First-principles data

[r²SCAN] ZrO2 (polar orthorhombic, No. 29) doped with Y and Nb on 6.25% and 6.25% of the cation sites respectively, unstressed, a single quasi-random Zr28Y2Nb2O64 supercell, uniform P reversal in which polar and spacer layers trade places (remark: not checked against measurements): ferroelectric switching barrier = 31.1 meV per formula unit, ΔE between final and initial polarization states, E_final − E_initial, with dopants kept on their original sites = -1.5 meV per formula unit, c-axis spontaneous polarization, half the polarization change on switching = 51.0 μC/cm²
[r2SCAN ΔSCF on r2SCAN+rVV10 geometries] (101)-oriented α-cristobalite SiO2 with a single-silanol surface concentration of 4.9 × 10¹⁴ cm⁻², C atom (bonded to 3 H and N; one of 2 alike) of intact adsorbed AlH3(NEtMe2), adsorption density 0.61 nm⁻² (remark: its lab check passed, but had no case like this): C 1s core ionization energy (relative to the vacuum level of the surface with no adsorbate, calibrated using one experimental peak) = 291.67 eV
[vdW-DF2] SOCl2 adsorbed on the bare (111) facet of Cu, coverage 1.14 per nm², reacted: split into SO (on Cu) and 2 × Cl (on Cu), 2 S-Cl bonds opened: shortest bond length between an S atom of the adsorbate and an Cu atom of the surface = 2.33 angstrom
[a collision-limit estimate on ωB97M(2)//PBE0-D3(BJ)] gas-phase reaction Mg(iPr-amd)2 → Mg(iPr-amd) + iPr-amd, iPr-amd: N,N'-diisopropylacetamidinato (remark: not checked against measurements): upper limit of log10 k∞ (k∞ in s⁻¹) at 200 °C = -27.3, upper limit of log10 k∞ (k∞ in s⁻¹) at 300 °C = -18.8, upper limit of log10 k∞ (k∞ in s⁻¹) at 400 °C = -12.8
[r2SCAN+rVV10] (OH + H)/Ge(100)-(2×1) with one pair on every dimer and all pairs oriented alike along the row, band of the rock of CH3 bonded to N (the 2nd highest in wavenumber of 3 such; 3 modes per cell) at the reacting site after the step O-H* + Hf(NMe2)4 → O-Hf(NMe2)3* + HNMe2, simulation cell of 1.3 nm² (remark: the product may have lower forms): lowest harmonic frequency in the band = 1151 cm-1, position of the band's highest-lying mode in the harmonic approximation = 1162 cm-1
[r²SCAN] amorphous mixed oxide of indium, gallium and zinc in the atomic proportions 1:4:1, Ga atom (neighbours O at 1.82, 1.86 and 1.94 Å; H at 1.56 Å; nearest metal Ga at 3.02 Å; 1.56 Å from the defect) at an O vacancy holding one H (charge +1; as H on metal; the missing O was bonded to 3 Ga; nearest metals Ga at 1.8 Å, Ga at 2.3 Å, Ga at 2.8 Å, Ga at 3.0 Å and Ga at 3.1 Å) (remark: not checked against measurements; a learned potential made the glass; without the cell's charged background, about 0.2 eV higher per unit of positive charge; with the core hole its sign may differ): ΔEB(Ga 1s, initial state) with respect to the pristine-film Ga average = 0.19 eV, initial-state ΔBE(Ga 1s) vs. the same atom without the defect = -0.05 eV
[DD-PBE0] oxygen interstitial in a-InGaZnO4, site where it relaxes to a peroxide ion in the 0 charge state, one O coordinated to Ga at 1.95 and 2.16 Å, the other to Zn at 1.99 Å and Ga at 2.03 Å, Fermi level at the CBM, relative to ½O2 (remark: a learned potential made the glass; not checked against measurements, and a related check on crystals missed; a single hole may be bound too weakly; one site in one model; includes a lasting rearrangement of the glass): formation energy at charge -1 = 0.25 eV
[scalar-relativistic Hartree-Fock] neutral Si atom interacting with a neutral Fe atom in vacuum, lowest state found, classical two-body scattering using the repulsive portion of V(R), COM collision energy (remark: not checked against measurements): momentum transfer cross-section σmt at a collision energy of 100 eV = 2.99 Å², momentum transfer cross-section σmt at a collision energy of 300 eV = 1.76 Å², momentum transfer cross-section σmt at a collision energy of 1000 eV = 0.845 Å², momentum transfer cross-section σmt at a collision energy of 3000 eV = 0.384 Å²